Calculations on MgNa2S4Sn (I-4) with PET-OMat-S (machine-learned potential) yield an incompressibility of 29 GPa.